Within DFT-PBEsol, NaAuP2 [Cm] is found to have a density of 5.173 g/cm³, a mean distance to the nearest neighbour of 2.412 Å, a lattice constant a of 10.79 Å, a lattice constant b of 3.294 Å, a lattice constant c of 5.669 Å and a β of the conventional cell of 116.0 °.
Within r2SCAN+D3(BJ), monoclinic ScSbSe3 [P21/m] (-2% uniaxial strain along [100]) is found to have a lowest optical phonon at the zone centre (negative if imaginary) of 52.03 cm⁻¹.
orthorhombic YSc2InN4 [Pmmm] was studied in vdW-DF-cx (remark: doubtful: it includes the strain energy of another functional's geometry), where its energy of formation equals -1.47 eV/atom.
orthorhombic Zr4ZnAg3In4 [Imm2] was studied in DFT (r2SCAN), where its mean distance from Zn to its 11 nearest neighbours equals 3.017 Å.
δ-Sb2Te (-1.6% uniaxial strain along [1-100]) was studied in DFT (LDA), where its volume equals 30.1 Å³/atom.
Within DFT (r2SCAN), monoclinic Sr2MgPbTe4 [P2/m] is found to have an energy of formation of -1.35 eV/atom.
Within DFT (r2SCAN), tetragonal bismuth(III) arsenate [I41/a] is found to have a theoretical band gap of 3.55 eV.
monoclinic LuAP [P21/m] was studied in HSE06+BSE, where its refractive index at 589 nm with excitons equals 1.887. Measurements on LuAlO3 (Pnma) find a refractive index of 1.94 (298 K, Ce-activated).